DFT results

## trigonal MgInAlF6 in P312
r2SCAN shifted to the HSE06 gap results
lowest photon energy with direct absorption coefficient α_dir ≥ 1 μm⁻¹: 5.12 eV
calculated absorption onset relative to the band gap: 0.18 eV
lowest photon energy with direct absorption coefficient α_dir ≥ 10 μm⁻¹: 5.15 eV
589 nm absorption coefficient due to k-conserving transitions: 0.00 per μm
ideal solar conversion efficiency of a 0.5 micron thick PV cell without phonon-assisted absorption: 0.0 %

## triclinic C16H16N2S2 in P-1
r2SCAN+rVV10 shifted to the HSE06 gap results
lowest photon energy with direct absorption coefficient α_dir ≥ 1 μm⁻¹: 3.72 eV
calculated absorption onset relative to the band gap: 0.04 eV
lowest photon energy with direct absorption coefficient α_dir ≥ 10 μm⁻¹: 4.00 eV
589 nm absorption coefficient due to k-conserving transitions: 0.00 per μm
ideal solar conversion efficiency of a 0.5 micron thick PV cell without phonon-assisted absorption: 0.5 %

## tetragonal Tl2AsCl5 in I4mm
r2SCAN shifted to the HSE06 gap + spin-orbit coupling results
lowest photon energy with direct absorption coefficient α_dir ≥ 1 μm⁻¹: 3.96 eV
calculated absorption onset relative to the band gap: 0.17 eV
lowest photon energy with direct absorption coefficient α_dir ≥ 10 μm⁻¹: 4.19 eV
589 nm absorption coefficient due to k-conserving transitions: 0.00 per μm
ideal solar conversion efficiency of a 0.5 micron thick PV cell without phonon-assisted absorption: 0.1 %

## monoclinic FrCuH4 in C2/m
r2SCAN shifted to the HSE06 gap results
lowest photon energy with direct absorption coefficient α_dir ≥ 1 μm⁻¹: 2.85 eV
calculated absorption onset relative to the band gap: 0.13 eV
lowest photon energy with direct absorption coefficient α_dir ≥ 10 μm⁻¹: 4.27 eV
589 nm absorption coefficient due to k-conserving transitions: 0.00 per μm
ideal solar conversion efficiency of a 0.5 micron thick PV cell without phonon-assisted absorption: 5.6 %

## Bi2WO6 in C2/m
r2SCAN shifted to the HSE06 gap results
lowest photon energy with direct absorption coefficient α_dir ≥ 1 μm⁻¹: 3.62 eV
calculated absorption onset relative to the band gap: 0.42 eV
lowest photon energy with direct absorption coefficient α_dir ≥ 10 μm⁻¹: 4.11 eV
589 nm absorption coefficient due to k-conserving transitions: 0.00 per μm
ideal solar conversion efficiency of a 0.5 micron thick PV cell without phonon-assisted absorption: 1.1 %

## rhombohedral Li3Tl3ZnBr8 in R-3m
r2SCAN+rVV10 shifted to the HSE06 gap results
lowest photon energy with direct absorption coefficient α_dir ≥ 1 μm⁻¹: 3.94 eV
calculated absorption onset relative to the band gap: 1.32 eV
lowest photon energy with direct absorption coefficient α_dir ≥ 10 μm⁻¹: 4.23 eV
589 nm absorption coefficient due to k-conserving transitions: 0.00 per μm
ideal solar conversion efficiency of a 0.5 micron thick PV cell without phonon-assisted absorption: 0.1 %

## monoclinic C22H14 in P2_1
r2SCAN+rVV10 shifted to the HSE06 gap results
lowest photon energy with direct absorption coefficient α_dir ≥ 1 μm⁻¹: 3.02 eV
calculated absorption onset relative to the band gap: 0.05 eV
lowest photon energy with direct absorption coefficient α_dir ≥ 10 μm⁻¹: 3.19 eV
589 nm absorption coefficient due to k-conserving transitions: 0.00 per μm
ideal solar conversion efficiency of a 0.5 micron thick PV cell without phonon-assisted absorption: 4.4 %

## tetragonal ordered Ba0.8Sr0.2O in I4/m
r2SCAN shifted to the HSE06 gap results
lowest photon energy with direct absorption coefficient α_dir ≥ 1 μm⁻¹: 3.73 eV
calculated absorption onset relative to the band gap: 0.24 eV
lowest photon energy with direct absorption coefficient α_dir ≥ 10 μm⁻¹: 4.86 eV
589 nm absorption coefficient due to k-conserving transitions: 0.00 per μm
ideal solar conversion efficiency of a 0.5 micron thick PV cell without phonon-assisted absorption: 0.5 %

## tetragonal KNaNbOF5 in P4/nmm
r2SCAN shifted to the HSE06 gap results
lowest photon energy with direct absorption coefficient α_dir ≥ 1 μm⁻¹: 6.62 eV
calculated absorption onset relative to the band gap: 0.12 eV
lowest photon energy with direct absorption coefficient α_dir ≥ 10 μm⁻¹: 7.89 eV
589 nm absorption coefficient due to k-conserving transitions: 0.00 per μm
ideal solar conversion efficiency of a 0.5 micron thick PV cell without phonon-assisted absorption: 0.0 %

## tetragonal CsCaHCl2 in P4/mmm
r2SCAN+rVV10 shifted to the HSE06 gap results
lowest photon energy with direct absorption coefficient α_dir ≥ 1 μm⁻¹: 4.92 eV
calculated absorption onset relative to the band gap: 0.25 eV
lowest photon energy with direct absorption coefficient α_dir ≥ 10 μm⁻¹: 5.15 eV
589 nm absorption coefficient due to k-conserving transitions: 0.00 per μm
ideal solar conversion efficiency of a 0.5 micron thick PV cell without phonon-assisted absorption: 0.0 %

## SrSF in C2/m
r2SCAN shifted to the HSE06 gap results
lowest photon energy with direct absorption coefficient α_dir ≥ 1 μm⁻¹: 4.00 eV
calculated absorption onset relative to the band gap: 0.07 eV
lowest photon energy with direct absorption coefficient α_dir ≥ 10 μm⁻¹: 4.36 eV
589 nm absorption coefficient due to k-conserving transitions: 0.00 per μm
ideal solar conversion efficiency of a 0.5 micron thick PV cell without phonon-assisted absorption: 0.0 %

## monoclinic Li3Fe2(AsO4)3 in P2_1/c
r2SCAN+U shifted to the HSE06 gap results
lowest photon energy with direct absorption coefficient α_dir ≥ 1 μm⁻¹: 4.11 eV
calculated absorption onset relative to the band gap: 0.09 eV
lowest photon energy with direct absorption coefficient α_dir ≥ 10 μm⁻¹: 4.31 eV
589 nm absorption coefficient due to k-conserving transitions: 0.00 per μm
ideal solar conversion efficiency of a 0.5 micron thick PV cell without phonon-assisted absorption: 0.0 %

## Ni13Al4Sb2Si2O28 in C2/m
r2SCAN+U shifted to the HSE06 gap results
lowest photon energy with direct absorption coefficient α_dir ≥ 1 μm⁻¹: 4.26 eV
calculated absorption onset relative to the band gap: 0.57 eV
lowest photon energy with direct absorption coefficient α_dir ≥ 10 μm⁻¹: 4.95 eV
589 nm absorption coefficient due to k-conserving transitions: 0.00 per μm
ideal solar conversion efficiency of a 0.5 micron thick PV cell without phonon-assisted absorption: 0.0 %

## triclinic C6H8N2O2 in P-1
r2SCAN+rVV10 shifted to the HSE06 gap results
lowest photon energy with direct absorption coefficient α_dir ≥ 1 μm⁻¹: 4.65 eV
calculated absorption onset relative to the band gap: 0.14 eV
lowest photon energy with direct absorption coefficient α_dir ≥ 10 μm⁻¹: 4.68 eV
589 nm absorption coefficient due to k-conserving transitions: 0.00 per μm
ideal solar conversion efficiency of a 0.5 micron thick PV cell without phonon-assisted absorption: 0.0 %

## rhombohedral CsRa2Ni2F9 in R3m
r2SCAN+U shifted to the HSE06 gap results
lowest photon energy with direct absorption coefficient α_dir ≥ 1 μm⁻¹: 6.41 eV
calculated absorption onset relative to the band gap: 0.04 eV
lowest photon energy with direct absorption coefficient α_dir ≥ 10 μm⁻¹: 6.70 eV
589 nm absorption coefficient due to k-conserving transitions: 0.00 per μm
ideal solar conversion efficiency of a 0.5 micron thick PV cell without phonon-assisted absorption: 0.0 %

## triclinic MnAl2Se3S in P1
r2SCAN shifted to the HSE06 gap results
lowest photon energy with direct absorption coefficient α_dir ≥ 1 μm⁻¹: 3.59 eV
calculated absorption onset relative to the band gap: 0.10 eV
lowest photon energy with direct absorption coefficient α_dir ≥ 10 μm⁻¹: 4.02 eV
589 nm absorption coefficient due to k-conserving transitions: 0.00 per μm
ideal solar conversion efficiency of a 0.5 micron thick PV cell without phonon-assisted absorption: 0.9 %